{"formula": "A15 Ti3Ir", "sg": "Pm-3n", "case": "+2% uniaxial strain along [001], other dimensions held", "xc": "r2SCAN", "mean distance to the nearest neighbour [Å]": 2.582, "shortest distance from Ti to its first shell of neighbours [Å]": 2.493, "longest distance from Ti to its first shell of neighbours [Å]": 3.102}